Relaxed structures from a DFT study of these cases:
- In on Si's site with added H near the interface of HfO2 on Si(001)
- In on Si's site near the interface of HfO2 on Si(001)

They can include metastable forms and reference structures, such as a clean host or a free molecule. Learned potentials proposed many of the starting structures, and made any amorphous part.

A periodic cell (H4Hf39InO90Si103, charge +1), relaxed in r2SCAN:
237
Lattice="10.8885 0 0 0 10.8885 0 -0.3885 -0.5417 31.6355" pbc="T T T"
O 1.323 9.372 0.145
O 1.19 4.171 0.256
Si 7.637 8.387 0.388
Si 0.149 10.497 0.4
Si 5.351 10.707 0.41
Si 2.391 3.085 0.551
Si 10.859 5.204 0.638
Si 7.435 3.195 0.721
Si 5.819 4.99 0.717
Si 2.381 8.237 0.678
Si 1.218 1.333 1.678
Si 9.314 9.499 1.691
Si 6.521 1.35 1.817
Si 9.293 4.045 1.914
Si 3.96 4.133 1.919
Si 6.681 6.811 1.895
Si 3.915 9.518 1.87
Si 1.123 6.769 1.954
Si 7.999 0.007 3.1
Si 10.714 2.628 3.142
Si 2.542 0.039 3.168
Si 5.271 8.15 3.224
Si 10.616 8.175 3.19
Si 5.207 2.679 3.259
Si 2.571 5.472 3.262
Si 8.041 5.49 3.289
Si 9.337 1.333 4.533
Si 1.177 4.048 4.523
Si 1.142 9.548 4.507
Si 6.651 9.548 4.522
Si 3.865 1.35 4.612
Si 6.61 4.081 4.557
Si 3.894 6.836 4.614
Si 9.37 6.834 4.644
Si 5.278 -0.001 5.912
Si 10.685 -0.008 5.912
Si 2.519 2.731 5.941
Si 7.987 2.719 5.898
Si 5.253 5.441 5.934
Si 10.745 5.436 5.924
Si 2.502 8.204 5.914
Si 7.976 8.202 5.937
Si 1.152 1.367 7.264
Si 6.63 1.365 7.29
Si 3.885 4.096 7.309
Si 9.341 4.096 7.251
Si 1.188 6.813 7.305
Si 6.616 6.822 7.264
Si 3.888 9.547 7.258
Si 9.338 9.541 7.311
Si 2.529 0.023 8.618
Si 10.696 2.744 8.608
Si 7.995 5.478 8.613
Si 5.235 8.17 8.604
Si 7.978 0.006 8.687
Si 5.271 2.738 8.656
Si 2.541 5.464 8.695
Si 10.696 8.174 8.671
Si 3.874 1.375 9.988
Si 9.368 1.406 9.991
Si 1.13 4.088 10.009
Si 6.643 4.142 9.983
Si 3.926 6.845 10.023
Si 9.331 6.81 10.03
Si 6.578 9.492 9.998
Si 1.192 9.55 9.997
Si 5.208 -0.02 11.338
Si 8.032 2.806 11.336
Si 10.739 0.06 11.364
Si 2.514 2.739 11.359
Si 5.296 5.487 11.386
Si 10.681 5.45 11.414
Si 7.915 8.131 11.405
Si 2.552 8.206 11.382
Si 6.626 1.398 12.504
Si 3.865 4.146 12.634
Si 9.329 9.559 12.609
Si 1.208 6.817 12.711
Si 1.208 1.385 12.789
Si 9.341 4.11 12.835
Si 3.874 9.551 12.795
Si 6.623 6.754 12.889
Si 7.982 0.173 13.905
Si 10.651 8.192 13.971
Si 2.621 5.47 14.111
Si 2.511 0.009 14.209
Si -0.121 2.775 14.169
Si 5.23 8.191 14.165
In 5.259 2.718 14.258
Si 7.997 5.383 14.345
Si 6.651 9.723 15.233
Si 9.2 1.508 15.335
Si 9.469 6.834 15.444
Si 1.055 9.492 15.391
Si 1.294 4.136 15.538
Si 3.881 6.84 15.593
Si 3.807 1.22 15.744
Si 6.676 4.077 15.884
Si 8.115 8.433 16.444
Si 10.29 -0.133 16.526
Si 0.343 5.928 16.744
Si 1.951 7.724 16.654
Si 5.465 0.025 16.899
Si 2.883 3.01 16.954
Si 5.073 5.348 17.106
O 9.179 9.598 17.192
O 7.054 7.733 17.414
O 3.958 4.16 17.525
O 6.412 1.174 17.634
Si 6.934 2.717 17.901
O 10.659 0.491 18.015
H 2.18 8.168 18.047
O 4.999 9.823 18.077
H 8.357 2.739 18.259
O 0.034 5.453 18.266
O 2.479 2.401 18.448
O 5.611 5.955 18.54
Hf 5.947 8.025 19.056
O 6.082 3.295 19.232
Hf 9.291 10.247 19.262
Hf 1.019 1.415 19.487
O 7.673 9.133 19.481
O 3.833 7.864 19.633
O 1.682 10.31 19.568
O 10.605 2.864 19.836
O 8.619 6.213 19.816
Hf 3.651 9.962 19.762
O 8.151 0.905 19.89
Hf 10.137 4.879 19.977
O 4.558 0.995 20.052
Hf 4.002 3.115 20.186
O 10.142 8.745 20.246
Hf 6.879 5.079 20.405
O 2.531 4.461 20.49
O 8.484 3.812 20.644
O 5.399 9.499 20.745
O 10.509 0.391 20.801
O 6.57 7.143 20.772
Hf 6.413 0.417 20.868
O 4.883 4.913 20.98
O 2.177 1.923 21.079
Hf 3.291 6.525 21.119
Hf 8.46 7.868 21.186
Hf 9.183 2.032 21.38
O 0.41 5.263 21.53
Hf 0.842 9.564 21.499
O 1.535 7.624 21.585
O 2.923 10.058 21.688
O 7.581 9.883 21.931
O 7.227 1.877 22.076
O 4.209 2.784 22.214
Hf 1.663 3.75 22.286
O 9.162 6.302 22.385
O 4.421 7.469 22.365
O 6.917 4.982 22.452
O -0.224 2.794 22.576
O 5.302 0.296 22.722
Hf 3.299 0.845 22.755
O 10.109 8.679 22.763
Hf 5.665 8.917 22.85
O 3.061 5.311 22.916
Hf 0.179 6.729 23.013
Hf 5.085 4.473 23.219
O 0.975 -0.361 23.33
O 7.456 7.936 23.272
O 9.154 0.777 23.395
O 2.059 2.193 23.657
Hf 8.619 9.732 23.778
O 0.881 4.996 24.048
Hf 7.87 5.974 24.027
Hf 0.214 1.427 24.095
Hf 6.815 1.441 24.06
O 6.168 3.248 24.342
O 1.656 7.674 24.343
O 3.295 -0.28 24.5
O 5.764 5.963 24.524
O 6.725 10.304 24.537
O 9.952 6.629 24.828
O 4.946 8.551 24.771
Hf 2.655 5.925 24.943
O 3.728 4.17 25.099
O 8.58 4.398 25.201
Hf 1.666 9.533 25.286
O 5.119 1.354 25.525
O 0.279 2.818 25.535
O 8.96 9.593 25.716
O 0.742 0.368 25.814
O 8.014 1.477 25.76
Hf 10.543 4.758 25.768
O 7.677 7.031 25.843
Hf 4.806 10.277 25.893
Hf 5.697 7.217 26.131
Hf 4.356 2.934 26.48
O 1.44 5.609 26.53
O 3.678 6.788 26.478
Hf 9.443 7.728 26.595
O 0.391 8.642 26.75
Hf 7.795 3.256 26.814
O 3.086 9.461 26.789
O 5.931 4.141 26.891
O 6.234 9.163 27.048
Hf 8.023 -0.158 27.304
O 9.777 3.343 27.338
Hf 0.477 1.792 27.375
O 2.492 2.672 27.378
O 9.914 5.946 27.497
O 4.509 0.337 27.906
O 9.825 0.462 27.874
O 7.1 1.674 28
Hf 2.338 6.646 28.112
O 6.136 6.7 28.12
O 8.914 8.862 28.217
O 1.442 0.195 28.557
O 7.835 4.294 28.722
O 3.673 5.262 28.675
Hf -0.057 9.696 28.721
O 4.74 2.928 28.785
Hf 3.143 9.912 28.806
Hf 5.864 4.854 28.883
Hf 10.07 4.588 29.02
O 1.664 8.447 29.011
O 0.511 2.952 29.107
O 6.949 -0.466 29.177
Hf 2.479 3.615 29.187
O 1.192 5.353 29.17
O 4.396 8.422 29.231
Hf 6.378 8.457 29.19
Hf 5.654 1.145 29.279
O 7.504 7.353 30.501
O 10.195 10.253 30.516
O 4.423 -0.052 30.614
O 2.771 2.42 30.756
O 5.37 4.879 30.792
H 7.25 2.32 30.87
O 9.76 5.122 30.899
H 2.65 7.014 31.162
O 6.081 9.016 31.562

A periodic cell (H4Hf39InO90Si103, charge -1), relaxed in r2SCAN:
237
Lattice="10.8885 0 0 0 10.8885 0 -0.3885 -0.5417 31.6355" pbc="T T T"
O 1.338 9.343 0.148
O 1.198 4.137 0.257
Si 7.643 8.37 0.369
Si 0.167 10.472 0.392
Si 5.365 10.7 0.419
Si 2.412 3.063 0.526
Si 10.877 5.179 0.644
Si 7.456 3.171 0.716
Si 5.835 4.965 0.713
Si 2.401 8.212 0.671
Si 1.245 1.304 1.666
Si 9.333 9.465 1.677
Si 6.55 1.325 1.82
Si 9.313 4.013 1.914
Si 3.981 4.096 1.909
Si 6.706 6.784 1.885
Si 3.937 9.489 1.869
Si 1.153 6.737 1.953
Si 8.024 -0.031 3.094
Si 10.737 2.592 3.135
Si 2.56 0.005 3.163
Si 5.292 8.113 3.218
Si 10.638 8.141 3.182
Si 5.229 2.646 3.255
Si 2.597 5.433 3.258
Si 8.061 5.459 3.283
Si 9.365 1.289 4.528
Si 1.202 4.006 4.518
Si 1.164 9.51 4.503
Si 6.678 9.506 4.515
Si 3.891 1.309 4.605
Si 6.633 4.046 4.551
Si 3.921 6.793 4.612
Si 9.396 6.794 4.638
Si 10.71 -0.052 5.911
Si 5.304 -0.045 5.901
Si 2.545 2.686 5.934
Si 8.008 2.674 5.886
Si 5.278 5.396 5.934
Si 10.769 5.391 5.916
Si 2.526 8.159 5.906
Si 8.002 8.156 5.931
Si 9.368 4.039 7.24
Si 3.92 9.501 7.247
Si 1.185 1.319 7.262
Si 6.653 1.318 7.282
Si 3.912 4.044 7.308
Si 1.214 6.763 7.298
Si 6.645 6.772 7.263
Si 9.364 9.491 7.308
Si 2.567 -0.028 8.607
Si 10.723 2.691 8.598
Si 8.019 5.409 8.601
Si 5.264 8.123 8.593
Si 8.004 -0.04 8.671
Si 5.289 2.675 8.654
Si 2.566 5.412 8.683
Si 10.723 8.117 8.659
Si 3.898 1.312 10.007
Si 9.401 1.348 9.983
Si 1.164 4.026 10.004
Si 6.67 4.07 9.978
Si 9.359 6.736 10.013
Si 3.954 6.793 10.008
Si 1.231 9.497 9.98
Si 6.603 9.452 9.987
Si 5.25 -0.074 11.347
Si -0.109 -0.011 11.333
Si 8.055 2.724 11.319
Si 5.303 5.414 11.349
Si 2.531 2.682 11.365
Si 10.723 5.392 11.4
Si 7.948 8.065 11.35
Si 2.58 8.15 11.362
Si 6.653 1.348 12.543
Si 3.875 4.099 12.642
Si 9.374 9.47 12.565
Si 1.235 6.777 12.713
Si 1.219 1.319 12.798
Si 9.372 4.04 12.803
Si 6.634 6.704 12.812
Si 3.899 9.484 12.796
Si 8.016 0.004 13.779
Si 10.691 8.142 13.939
Si 2.63 5.432 14.066
Si 5.234 8.072 14.144
Si 2.543 -0.051 14.219
Si -0.107 2.713 14.178
In 5.279 2.689 14.202
Si 8.018 5.361 14.233
Si 6.688 9.596 15.153
Si 9.237 1.303 15.284
Si 9.493 6.773 15.391
Si 1.111 9.393 15.408
Si 1.349 4.084 15.518
Si 3.938 6.696 15.63
Si 3.859 1.18 15.733
Si 6.736 4.103 15.773
Si 8.125 8.336 16.427
Si 10.335 10.596 16.548
Si 1.999 7.608 16.645
Si 0.35 5.857 16.707
Si 5.557 -0.039 16.786
Si 7.727 2.269 16.836
Si 2.934 2.955 16.944
Si 5.189 5.213 17.144
O 9.182 9.488 17.208
O 7.015 7.633 17.348
O 6.643 1.093 17.35
O 4.086 4.003 17.614
O 10.602 0.429 18.015
H 8.502 2.64 18.044
H 2.178 8.058 18.046
O 5.078 9.838 18.023
O -0.028 5.42 18.223
O 2.357 2.448 18.404
O 5.701 5.807 18.596
Hf 5.982 8.003 19.029
Hf 9.222 10.241 19.299
O 7.717 8.991 19.423
Hf 0.984 1.408 19.463
O 1.677 10.313 19.548
O 3.905 7.905 19.602
Hf 3.682 10.004 19.711
O 10.56 2.847 19.801
O 8.071 0.897 19.907
O 4.31 1.078 19.927
O 8.564 6.168 19.857
O 5.951 3.033 20.041
Hf 10.099 4.872 19.96
Hf 3.906 3.19 20.159
O 10.117 8.761 20.299
O 2.467 4.587 20.497
Hf 6.814 4.984 20.455
O 8.485 3.789 20.648
O 5.479 9.762 20.661
O 10.479 0.39 20.788
Hf 6.225 0.939 20.774
O 6.513 7.164 20.786
O 2.061 1.976 21.087
O 4.803 5.083 21.067
Hf 3.331 6.633 21.141
Hf 8.383 7.872 21.183
Hf 9.2 2.026 21.38
O 0.328 5.286 21.545
Hf 0.852 9.595 21.476
O 1.508 7.658 21.584
O 2.941 10.088 21.644
O 7.631 9.894 21.902
O 7.302 1.968 22.191
O 4.02 2.904 22.225
Hf 1.656 3.821 22.284
O 4.403 7.685 22.35
O 9.127 6.357 22.427
O 6.889 4.947 22.506
O -0.235 2.839 22.57
O 5.24 0.508 22.657
Hf 3.197 0.895 22.737
Hf 5.701 9.121 22.746
O 10.171 8.743 22.847
O 3.022 5.451 22.941
Hf 0.151 6.776 22.998
Hf 4.997 4.537 23.215
O 1.054 -0.243 23.276
O 7.412 7.974 23.276
O 9.209 0.787 23.411
O 2.034 2.271 23.693
Hf 8.618 9.769 23.724
Hf 7.825 6.02 24.021
Hf 0.202 1.493 24.09
Hf 6.78 1.501 24.095
O 0.855 5.056 24.066
O 1.629 7.746 24.349
O 5.954 3.25 24.41
O 6.668 10.37 24.433
O 3.297 -0.23 24.496
O 5.716 6.002 24.519
O 9.93 6.67 24.847
O 4.963 8.603 24.761
Hf 2.611 6.012 24.951
O 3.652 4.258 25.093
O 8.543 4.427 25.22
Hf 1.656 9.597 25.26
O 0.245 2.874 25.546
O 5.136 1.342 25.611
O 8.853 9.626 25.717
O 0.722 0.415 25.803
O 7.99 1.525 25.776
Hf 10.513 4.819 25.77
O 7.648 7.043 25.858
Hf 4.78 10.285 25.896
Hf 5.671 7.267 26.096
Hf 4.389 3.011 26.395
O 3.658 6.846 26.494
O 1.409 5.675 26.553
Hf 9.405 7.783 26.576
O 0.343 8.725 26.732
O 3.05 9.502 26.789
Hf 7.803 3.296 26.855
O 5.945 4.199 26.896
O 6.23 9.211 27.057
Hf 8.006 -0.124 27.318
O 2.513 2.704 27.34
Hf 0.482 1.838 27.362
O 9.777 3.394 27.365
O 9.894 6.005 27.519
O 4.496 0.33 27.949
O 9.819 0.51 27.869
O 7.1 1.712 28.033
Hf 2.339 6.681 28.123
O 6.114 6.742 28.114
O 8.896 8.909 28.224
O 1.436 0.233 28.554
O 7.829 4.336 28.748
O 3.68 5.298 28.68
Hf -0.068 9.732 28.684
O 4.737 2.962 28.766
Hf 3.123 9.941 28.81
Hf 5.862 4.9 28.88
Hf 10.099 4.638 29.023
O 1.64 8.472 29
O 0.538 2.986 29.094
O 6.935 -0.435 29.2
Hf 2.515 3.628 29.152
O 1.206 5.379 29.188
O 4.374 8.444 29.24
Hf 6.359 8.487 29.179
Hf 5.635 1.176 29.285
O 7.491 7.349 30.476
O 10.214 10.244 30.514
O 4.425 -0.037 30.646
O 2.787 2.421 30.728
O 5.364 4.87 30.796
H 7.28 2.3 30.87
O 9.774 5.122 30.918
H 2.664 6.996 31.148
O 6.089 9.006 31.565

A periodic cell (H4Hf39InO90Si103, net moment 1 μB), relaxed in r2SCAN:
237
Lattice="10.8885 0 0 0 10.8885 0 -0.3885 -0.5417 31.6355" pbc="T T T"
O 1.34 9.344 0.151
O 1.198 4.135 0.263
Si 7.647 8.37 0.369
Si 0.168 10.471 0.391
Si 5.37 10.701 0.418
Si 2.414 3.061 0.524
Si 10.878 5.178 0.642
Si 7.459 3.171 0.715
Si 5.838 4.963 0.711
Si 2.404 8.211 0.667
Si 1.246 1.303 1.663
Si 9.335 9.465 1.676
Si 6.552 1.327 1.819
Si 9.314 4.013 1.912
Si 3.983 4.094 1.907
Si 1.154 6.737 1.948
Si 6.707 6.783 1.882
Si 3.939 9.489 1.864
Si 8.025 -0.031 3.09
Si 10.738 2.591 3.13
Si 2.562 0.004 3.157
Si 5.293 8.113 3.212
Si 10.639 8.14 3.177
Si 5.23 2.646 3.252
Si 2.598 5.432 3.252
Si 8.062 5.459 3.279
Si 9.366 1.289 4.521
Si 1.204 4.006 4.51
Si 6.634 4.046 4.546
Si 1.165 9.509 4.495
Si 6.678 9.507 4.507
Si 3.891 1.309 4.598
Si 3.922 6.792 4.603
Si 9.398 6.795 4.631
Si 10.71 -0.053 5.902
Si 5.304 -0.046 5.893
Si 2.544 2.685 5.926
Si 8.01 2.675 5.88
Si 5.279 5.397 5.925
Si 10.771 5.391 5.906
Si 2.526 8.158 5.897
Si 8.003 8.158 5.922
Si 9.371 4.042 7.23
Si 3.917 9.5 7.236
Si 1.182 1.317 7.251
Si 6.653 1.318 7.27
Si 3.912 4.044 7.295
Si 1.213 6.764 7.288
Si 6.647 6.775 7.251
Si 9.364 9.491 7.298
Si 2.558 -0.035 8.597
Si 5.288 2.676 8.641
Si 10.724 2.691 8.59
Si 8.025 5.417 8.589
Si 5.265 8.125 8.582
Si 8.003 -0.039 8.662
Si 2.567 5.411 8.673
Si 10.723 8.117 8.653
Si 3.893 1.309 9.982
Si 9.401 1.346 9.97
Si 1.164 4.03 9.992
Si 6.672 4.075 9.952
Si 9.361 6.741 10.008
Si 3.949 6.798 9.991
Si 1.223 9.494 9.977
Si 6.607 9.451 9.974
Si 5.232 -0.083 11.332
Si -0.117 -0.008 11.335
Si 8.061 2.741 11.304
Si 5.32 5.427 11.331
Si 2.525 2.665 11.355
Si 10.723 5.388 11.397
Si 2.579 8.147 11.36
Si 7.947 8.072 11.353
Si 6.649 1.347 12.485
Si 3.878 4.105 12.584
Si 9.365 9.48 12.568
Si 1.245 6.76 12.704
Si 1.213 1.316 12.8
Si 9.372 4.043 12.802
Si 6.637 6.71 12.811
Si 3.893 9.481 12.793
Si 7.99 0.031 13.817
Si 10.694 8.139 13.955
Si 2.656 5.403 14.096
Si 5.231 8.073 14.139
Si 2.538 -0.056 14.216
Si -0.112 2.713 14.175
In 5.288 2.692 14.211
Si 8.022 5.368 14.23
Si 6.674 9.592 15.16
Si 9.238 1.318 15.303
Si 9.488 6.774 15.399
Si 1.111 9.395 15.418
Si 1.335 4.075 15.522
Si 3.944 6.705 15.633
Si 3.861 1.185 15.709
Si 6.734 4.116 15.763
Si 8.116 8.338 16.442
Si 2 7.608 16.649
Si 10.331 10.595 16.559
Si 0.347 5.857 16.717
Si 5.551 -0.039 16.797
Si 7.721 2.28 16.851
Si 2.928 2.955 16.949
Si 5.185 5.22 17.149
O 9.176 9.488 17.203
O 6.636 1.101 17.337
O 6.995 7.635 17.343
O 4.077 4.012 17.575
O 10.601 0.425 18.019
H 2.197 8.046 18.05
O 5.064 9.845 18.017
H 8.47 2.674 18.066
O -0.022 5.409 18.225
O 2.365 2.424 18.394
O 5.698 5.801 18.596
Hf 5.979 7.999 19.052
Hf 9.227 10.235 19.312
O 7.723 8.981 19.418
Hf 0.991 1.403 19.48
O 1.676 10.304 19.547
O 3.904 7.895 19.6
Hf 3.677 9.996 19.725
O 10.562 2.839 19.797
O 8.075 0.893 19.901
O 4.323 1.063 19.934
O 8.567 6.156 19.854
O 5.962 3.025 20.038
Hf 10.102 4.862 19.973
Hf 3.924 3.174 20.202
O 10.121 8.75 20.301
O 2.476 4.57 20.503
Hf 6.822 4.968 20.47
O 8.495 3.781 20.666
O 5.486 9.736 20.654
O 10.482 0.382 20.791
Hf 6.235 0.908 20.786
O 6.519 7.149 20.788
O 2.072 1.966 21.093
O 4.809 5.067 21.077
Hf 3.332 6.62 21.15
Hf 8.39 7.863 21.189
Hf 9.202 2.014 21.393
O 0.336 5.279 21.549
Hf 0.854 9.583 21.485
O 1.514 7.649 21.587
O 2.944 10.075 21.648
O 7.633 9.895 21.896
O 7.301 1.953 22.194
O 4.037 2.884 22.245
Hf 1.657 3.815 22.297
O 4.408 7.674 22.349
O 9.132 6.349 22.424
O 6.897 4.937 22.514
O -0.23 2.831 22.571
O 5.24 0.481 22.66
Hf 3.196 0.877 22.756
O 10.174 8.737 22.846
Hf 5.704 9.109 22.758
O 3.027 5.441 22.946
Hf 0.155 6.769 23.005
Hf 5.006 4.532 23.233
O 1.062 -0.247 23.276
O 7.421 7.971 23.27
O 9.217 0.781 23.405
O 2.036 2.264 23.698
Hf 8.622 9.765 23.728
Hf 7.834 6.015 24.027
Hf 0.205 1.485 24.098
Hf 6.781 1.494 24.104
O 0.859 5.047 24.067
O 5.97 3.249 24.422
O 1.63 7.739 24.352
O 6.678 10.361 24.438
O 3.297 -0.242 24.505
O 5.724 6 24.52
O 9.933 6.664 24.847
O 4.967 8.599 24.762
Hf 2.614 6.005 24.957
O 3.66 4.252 25.097
O 8.547 4.423 25.22
Hf 1.656 9.586 25.272
O 0.249 2.868 25.55
O 5.133 1.336 25.604
O 8.867 9.623 25.717
O 0.723 0.406 25.806
O 7.998 1.52 25.773
Hf 10.517 4.811 25.775
O 7.651 7.043 25.858
Hf 4.782 10.278 25.903
Hf 5.674 7.262 26.102
Hf 4.391 3.004 26.403
O 3.661 6.841 26.496
O 1.411 5.668 26.555
Hf 9.408 7.777 26.58
O 0.35 8.713 26.741
O 3.054 9.492 26.795
Hf 7.803 3.294 26.854
O 5.945 4.198 26.899
O 6.234 9.206 27.057
Hf 8.012 -0.127 27.317
O 2.515 2.7 27.342
Hf 0.484 1.833 27.368
O 9.778 3.388 27.367
O 9.896 5.998 27.519
O 4.497 0.328 27.947
O 9.822 0.504 27.873
O 7.098 1.708 28.024
Hf 2.337 6.677 28.126
O 6.118 6.74 28.115
O 8.897 8.904 28.224
O 1.438 0.228 28.558
O 7.83 4.331 28.748
O 3.68 5.297 28.683
Hf -0.066 9.727 28.688
O 4.738 2.959 28.766
Hf 3.126 9.936 28.815
Hf 5.863 4.897 28.88
Hf 10.097 4.632 29.024
O 1.645 8.469 29.009
O 0.539 2.983 29.097
O 6.939 -0.435 29.199
Hf 2.516 3.626 29.152
O 1.206 5.376 29.19
O 4.385 8.448 29.248
Hf 6.369 8.486 29.178
Hf 5.637 1.173 29.281
O 7.497 7.348 30.479
O 10.211 10.241 30.517
O 4.429 -0.033 30.649
O 2.789 2.42 30.729
O 5.363 4.868 30.797
H 7.286 2.298 30.871
O 9.771 5.119 30.919
H 2.669 6.993 31.147
O 6.096 9.008 31.571

A periodic cell (H4Hf39InO90Si103, charge +1), relaxed in r2SCAN:
237
Lattice="10.8885 0 0 0 10.8885 0 -0.3885 -0.5417 31.6355" pbc="T T T"
O 1.34 9.348 0.154
O 1.195 4.138 0.268
Si 7.649 8.374 0.368
Si 0.166 10.474 0.389
Si 5.372 10.706 0.415
Si 2.412 3.064 0.521
Si 10.874 5.181 0.639
Si 7.46 3.175 0.711
Si 5.838 4.966 0.709
Si 2.405 8.213 0.66
Si 1.244 1.307 1.658
Si 9.335 9.469 1.675
Si 6.553 1.332 1.817
Si 9.312 4.016 1.91
Si 3.983 4.097 1.903
Si 1.154 6.74 1.942
Si 6.707 6.786 1.88
Si 3.939 9.491 1.857
Si 2.561 0.007 3.15
Si 8.025 -0.026 3.086
Si 10.737 2.594 3.125
Si 5.23 2.65 3.248
Si 2.597 5.435 3.245
Si 5.292 8.116 3.207
Si 10.64 8.144 3.171
Si 8.061 5.462 3.276
Si 9.364 1.293 4.514
Si 1.203 4.009 4.501
Si 6.634 4.05 4.541
Si 1.165 9.513 4.486
Si 6.676 9.511 4.499
Si 3.889 1.312 4.589
Si 3.921 6.795 4.595
Si 9.398 6.799 4.622
Si 10.709 -0.05 5.895
Si 5.301 -0.042 5.886
Si 2.542 2.688 5.919
Si 8.01 2.678 5.876
Si 5.277 5.402 5.92
Si 10.77 5.394 5.899
Si 2.524 8.161 5.89
Si 8.002 8.163 5.914
Si 1.18 1.319 7.24
Si 9.372 4.048 7.221
Si 6.647 6.78 7.24
Si 3.913 9.503 7.225
Si 6.651 1.321 7.26
Si 3.909 4.048 7.283
Si 1.211 6.768 7.277
Si 9.364 9.493 7.288
Si 2.551 -0.035 8.591
Si 5.285 2.68 8.634
Si 10.724 2.695 8.586
Si 8.026 5.425 8.582
Si 5.264 8.131 8.574
Si 8.001 -0.035 8.657
Si 2.565 5.413 8.667
Si 10.722 8.12 8.651
Si 6.67 4.082 9.934
Si 3.888 1.312 9.965
Si 9.4 1.346 9.959
Si 1.162 4.037 9.983
Si 9.361 6.748 10.002
Si 3.943 6.806 9.976
Si 1.216 9.496 9.973
Si 6.608 9.453 9.964
Si 5.219 -0.085 11.326
Si -0.124 -0.002 11.338
Si 8.06 2.754 11.296
Si 5.326 5.439 11.321
Si 2.52 2.659 11.353
Si 10.721 5.389 11.398
Si 2.577 8.147 11.359
Si 7.944 8.081 11.358
Si 6.647 1.347 12.449
Si 3.88 4.112 12.55
Si 9.359 9.487 12.571
Si 1.25 6.752 12.695
Si 1.207 1.316 12.799
Si 9.369 4.048 12.799
Si 6.636 6.716 12.809
Si 3.886 9.481 12.789
Si 7.97 0.052 13.846
Si 10.695 8.141 13.969
Si 2.671 5.384 14.117
Si 5.225 8.076 14.137
Si 2.532 -0.058 14.215
Si -0.119 2.715 14.173
In 5.296 2.7 14.214
Si 8.022 5.375 14.229
Si 6.661 9.593 15.163
Si 9.237 1.332 15.317
Si 9.483 6.777 15.402
Si 1.112 9.399 15.426
Si 1.321 4.073 15.519
Si 3.945 6.713 15.634
Si 3.865 1.192 15.682
Si 6.733 4.125 15.755
Si 8.106 8.342 16.457
Si 10.326 10.597 16.57
Si 0.342 5.859 16.727
Si 2.001 7.611 16.657
Si 5.545 -0.035 16.808
Si 7.715 2.291 16.868
Si 2.921 2.955 16.95
Si 5.181 5.227 17.154
O 9.169 9.49 17.197
O 6.628 1.11 17.327
O 6.978 7.634 17.338
O 4.068 4.02 17.54
O 10.598 0.422 18.023
O 5.05 9.85 18.011
H 8.446 2.7 18.087
H 2.207 8.043 18.057
O -0.02 5.403 18.226
O 2.365 2.404 18.379
O 5.692 5.797 18.596
Hf 5.976 7.995 19.073
Hf 9.229 10.234 19.325
O 7.726 8.975 19.411
Hf 0.996 1.402 19.496
O 1.672 10.299 19.547
O 3.902 7.889 19.598
Hf 3.672 9.991 19.737
O 10.564 2.836 19.793
O 8.567 6.147 19.849
O 8.078 0.893 19.897
O 4.335 1.053 19.936
O 5.971 3.022 20.033
Hf 10.102 4.857 19.986
Hf 3.94 3.163 20.24
O 10.123 8.744 20.303
O 2.483 4.557 20.509
Hf 6.828 4.956 20.485
O 5.491 9.716 20.645
O 8.503 3.776 20.684
O 10.483 0.378 20.795
Hf 6.242 0.883 20.795
O 6.524 7.138 20.792
O 2.083 1.96 21.098
O 4.815 5.056 21.088
Hf 3.332 6.61 21.158
Hf 8.395 7.858 21.194
Hf 9.202 2.006 21.406
Hf 0.855 9.575 21.493
O 0.343 5.277 21.551
O 1.518 7.644 21.59
O 2.945 10.066 21.652
O 7.636 9.896 21.889
O 7.298 1.942 22.198
O 4.055 2.867 22.264
Hf 1.656 3.813 22.308
O 4.411 7.668 22.349
O 9.136 6.345 22.421
O 6.903 4.929 22.523
O -0.226 2.827 22.571
O 5.24 0.457 22.661
Hf 3.195 0.863 22.772
O 10.177 8.734 22.846
Hf 5.705 9.1 22.768
O 3.031 5.434 22.95
Hf 0.158 6.766 23.011
Hf 5.013 4.528 23.249
O 1.068 -0.247 23.276
O 7.428 7.97 23.267
O 9.223 0.778 23.401
O 2.038 2.261 23.702
Hf 8.623 9.764 23.732
Hf 7.84 6.013 24.032
Hf 0.207 1.481 24.105
Hf 6.78 1.49 24.111
O 0.861 5.043 24.069
O 5.986 3.251 24.438
O 1.631 7.735 24.355
O 6.686 10.357 24.442
O 3.295 -0.253 24.512
O 5.73 6.002 24.522
O 9.933 6.662 24.847
O 4.971 8.597 24.763
Hf 2.617 6.001 24.963
O 3.666 4.249 25.101
O 8.551 4.423 25.22
Hf 1.656 9.578 25.284
O 5.127 1.332 25.595
O 0.252 2.865 25.553
O 8.879 9.622 25.716
O 0.723 0.401 25.809
O 8.003 1.518 25.77
Hf 10.518 4.807 25.778
O 7.653 7.045 25.858
Hf 4.784 10.275 25.909
Hf 5.676 7.26 26.107
Hf 4.393 2.999 26.41
O 3.662 6.84 26.498
O 1.412 5.664 26.557
Hf 9.409 7.774 26.584
O 0.355 8.705 26.751
O 3.056 9.486 26.801
Hf 7.801 3.295 26.851
O 5.943 4.201 26.902
O 6.237 9.205 27.058
Hf 8.016 -0.127 27.317
O 2.515 2.701 27.345
Hf 0.485 1.831 27.373
O 9.776 3.385 27.367
O 9.896 5.994 27.518
O 4.496 0.33 27.944
O 9.823 0.502 27.876
O 7.094 1.707 28.016
Hf 2.333 6.678 28.128
O 6.121 6.741 28.117
O 8.896 8.903 28.225
O 1.438 0.226 28.561
O 7.829 4.329 28.749
O 3.679 5.301 28.686
Hf -0.064 9.725 28.691
O 4.738 2.961 28.767
Hf 3.127 9.935 28.819
Hf 5.863 4.899 28.88
Hf 10.093 4.63 29.024
O 1.649 8.47 29.018
O 0.538 2.983 29.1
O 6.941 -0.432 29.198
Hf 2.515 3.63 29.152
O 1.202 5.376 29.193
Hf 6.377 8.488 29.175
Hf 5.637 1.174 29.277
O 4.395 8.457 29.257
O 7.501 7.35 30.482
O 10.206 10.244 30.518
O 4.431 -0.026 30.652
O 2.789 2.423 30.73
O 5.36 4.872 30.798
H 7.295 2.301 30.871
O 9.764 5.12 30.92
H 2.669 6.994 31.142
O 6.101 9.014 31.579
